{"compound": "Ga4AlP4As", "space_group": "I-4m2", "method": "DFT-r2SCAN", "cell volume per atom [Å³/atom]": 20.8}